Computed values

| compound | space group | system | functional | remark | enthalpy of formation [eV atom⁻¹] | experiment |
|---|---|---|---|---|---|---|
| KAgCu6O4 | R-3m | - | DFT-PBEsol | doubtful | -0.5 | - |
| Ga3AlIn2Sb6 | No. 8 | - | DFT-PBEsol | - | 0.0 | - |
| Na2CO3 | No. 12 | - | DFT-PBEsol | doubtful: it includes the strain energy of another functional's geometry | -1.8 | formation enthalpy -1130.7 kJ/mol (298.15 K) |
| GaAl4AsP4 | I-4 | - | SevenNet-l3i5+D3(BJ) (machine-learned potential) | - | -0.5 | - |
| ordered Hf0.75Zr0.25O2 | No. 4 | - | DFT (LDA) | doubtful: it includes the strain energy of another functional's geometry | -3.9 | - |
| Na2H6SeSO10 | P1 | - | MACE-MPA-0 (machine-learned potential) | - | -1.4 | - |
| Y3TaO7 | No. 63 | - | DFT-PBE | - | -3.5 | - |
| Mn4Pt5Ni7 | No. 35 | - | PET-OMat-S (machine-learned potential) | - | -0.3 | - |
| MoW2O9 | No. 65 | - | DFT-r2SCAN | - | -2.2 | - |
| ordered Hf0.5Zr1.5Au3In3 | No. 121 | - | DFT-r2SCAN | - | -0.4 | - |
| ordered TiPtGe0.5Si0.5 | No. 160 | - | DFT-PBEsol | - | -0.9 | - |
| LaLuTaAsO8 | No. 8 | - | DFT-r2SCAN | doubtful: it includes the strain energy of another functional's geometry | -2.9 | - |
| Mg2Be4PN3 | Cm | - | DFT-PBEsol | - | -0.8 | - |
| ordered Zn0.6Cd0.4S0.8Se0.2 | No. 8 | - | PET-MAD-S 1.6 (machine-learned potential) | - | -0.9 | - |
| defect stannite HgIn2Te4 | - | - | SCAN | - | -0.3 | - |
| HfSnSeS3 | - | sheet | DFT-PBEsol | - | -0.9 | - |
| Al3V3N8 | No. 146 | - | SevenNet-l3i5 (machine-learned potential) | - | -0.9 | - |
| InPN2O | No. 8 | - | revPBE | - | -0.4 | - |
| ordered W0.5Mo0.5GeSi | No. 8 | - | DFT-PBE | - | -0.2 | - |
| P2SeS2 | Cm | - | r²SCAN+D4 | - | 0.0 | - |
| IrNiSi2 | No. 25 | - | MACE-MPA-0 (machine-learned potential) | - | -0.5 | - |
| Pt2AuAg | No. 12 | - | DFT (LDA) | doubtful: it includes the strain energy of another functional's geometry | 0.0 | - |
| ordered PtGe0.375Si0.625 | No. 8 | - | PET-MAD-S 1.6 (machine-learned potential) | - | -0.6 | - |
| ordered In0.8Al0.2P | No. 160 | - | DFT-PBEsol | - | -0.3 | - |